low-density non-crystalline InGaZnO4 (mass density 4.75 g/cm³), O atom (bonded to 1 Ga and 2 Zn; 3.26 Å from the defect) at an O vacancy holding one H (charge -1; as H on metal; the missing O was bonded to 1 In, 1 Ga and 1 Zn; nearest metals In at 2.0 Å, Zn at 2.0 Å, Ga at 2.0 Å, Ga at 3.0 Å and Zn at 3.7 Å) by LAK on r2SCAN geometries (remark: such values missed their lab check; a learned potential made the glass; it may ionize in a larger cell; metals trap two of the electrons, and in HSE06 such forms are almost never as stable as charge +1) → quadrupole coupling C_Q of ¹⁷O 5.18 MHz
a-SiO2 with 4.1 F/nm², reaction Ru(tmm)(CO)3 → Ru(tmm)(CO)2* + CO (Ru(tmm)(CO)3 = tricarbonyl(trimethylenemethane)ruthenium), supercell area of 1.45 nm² by rev-vdW-DF2//r2SCAN+rVV10 (remark: r2SCAN+rVV10 missed its lab check on barriers; a lower path may exist; one patch of a glass that a learned potential made; the slab has a lower form) → activation barrier (from the adsorbed state) 2.07 eV, transition-state energy (relative to the separated reactants) 1.49 eV
Si (Fd-3m), ordered alloy with selenium at a site fraction x = 1/16 on the silicon sublattice, neutral Si15Se supercell, space group F-43m, (111)[11-2] shear, all other stress components relaxed by HSE06 on r2SCAN geometries (remark: not checked against measurements; earlier instabilities weren't tested) → ideal shear strength (estimated at r2SCAN's peak strain) 7.59 GPa
zinc-blende AlAs (F-43m), In on Al's site, neutral, 1e20 defects/cm³ by HSE06 (partly with r2SCAN force constants) + T-matrix and Boltzmann transport (remark: the same calculation in r2SCAN missed its lab check) → reduction of the lattice thermal conductivity at 300 K 60 %, added thermal resistivity at 300 K 15 m K/kW
Ga in place of one Cu atom 5.4 Å below the Cu(100) surface by rev-vdW-DF2 (remark: this method missed its lab check on pure metals) → substitution energy (Ga taken from gaseous GaH3 minus 3/2 H2, Cu returned to solid Cu) -1.88 eV
HfO2 (Pca21), Ti on Hf's site next to interstitial O, in its lowest form at each charge by r²SCAN (remark: not checked against measurements) → relaxation volume (charge 0) 4.1 Å³, slope of the formation energy with tensile biaxial strain in the (001) plane (charge 0) -13 meV/%, slope of the formation energy with tensile strain under uniaxial stress along [100] (charge 0) -33 meV/%
5-layer stack of BN in Ab Ba Ac Ca Ac stacking, sites labeled bottom to top, uppercase for anions and lowercase for cations by r2SCAN+rVV10 (remark: not checked against measurements) → mean electrostatic potential at layer 5's atoms minus layer 4's (from the bottom) -26.1 mV, electron transfer upward from layer 4 to layer 5 0.17 ×10¹² cm⁻²
gas-phase dissociative electron attachment e⁻ + TaCl4(OiPr) → TaCl4 + OiPr⁻ by r2SCAN-D4//ωB97X-D3(BJ) (remark: not checked against measurements) → thermochemical threshold energy at 0 K 2.50 eV
palladium phosphide (Pd15P2) (R-3), DFT-r2SCAN optimised crystal structure by r2SCAN+SOC → product ρλ of resistivity and mean free path (constant mean free path, along a) 22.3 ×10⁻¹⁶ Ω m², product ρλ of resistivity and mean free path (constant mean free path, along c) 23.9 ×10⁻¹⁶ Ω m², product ρλ of resistivity and mean free path (constant mean free path, from the conductivity's mean over directions) 22.9 ×10⁻¹⁶ Ω m²
interstitial O at the Σ3 (111)[1-10] symmetric tilt grain boundary in CsCl-type RuAl, 6.49 solute atoms per nm² by r2SCAN + Landauer transport (remark: this method missed its lab check on pure metals' clean boundaries; the functionals differ widely on the added resistance; may not be converged) → specific resistance added to the clean boundary's 0.35 fΩ m², specific resistance 1.85 fΩ m², mean electron reflection probability 72.0 %, Landauer conductance per area 0.3888 ×10¹⁵ S/m²
the reaction HI* + O* → OH* + I* on TaSi2(10-12) by non-spin-polarized r2SCAN+rVV10//rev-vdW-DF2 in VASP (remark: the same calculation in rev-vdW-DF2 missed its lab check; these minima needn't be the lowest) → forward barrier from the local minimum just before the transition state 0.083 eV, reverse barrier from the local minimum just after the transition state 0.441 eV
CoSi (P213), Pd on Si's site by RPBE + defect scattering theory (remark: not checked against measurements; only the initial slope, as a whole at.% may add far less; may not be converged with the cell's size; it's magnetic in only some functionals) → residual resistivity in the dilute limit 614 μΩ cm per at.%
clean (100)-oriented TiN surface, surface N atom (bonded to 5 Ti, and to Mo of the adsorbate; level with the adsorbate-free surface's top heavy atom) beside the adsorbed product of the step MoF6 → MoF5* + F*, adsorption density 0.86 nm⁻² by r2SCAN ΔSCF on r2SCAN+rVV10 geometries (remark: its lab check passed, but had no case like this; the program warned about the relaxation's electronic state; may be in another magnetic state; the product may have lower forms) → initial-state part of the N 1s shift (relative to the substrate's own line) 0.28 eV
CH2NH2* → CH2* + NH2* on Ru(0001) by rev-vdW-DF2 (remark: this method missed its lab check) → activation barrier from the adsorbed reactant 1.14 eV
water interstitial (H2O or 2 OH) in amorphous In-Ga-Zn oxide of atomic ratio In:Ga:Zn = 1:3:2, at a site beside a void where it rests at charge 0 as two hydroxyls, with O bonded to Zn at 2.09 Å, In at 2.27 Å, In at 2.31 Å, and O bonded to Ga at 2.00 Å, Ga at 2.05 Å by HISS (remark: a learned potential made the glass; not checked against measurements, and a related check on crystals missed; one site in one model) → energy as two hydroxyls less that as the whole molecule 0.09 eV
W(110) with adsorbed W(CO)6 by optB88-vdW//rev-vdW-DF2 (remark: the same calculation in rev-vdW-DF2 missed its lab check on binding energies) → harmonic free energy of adsorption at 10 Pa (200 °C) 0.81 eV, harmonic free energy of adsorption at 10 Pa (300 °C) 1.07 eV, harmonic free energy of adsorption at 10 Pa (400 °C) 1.33 eV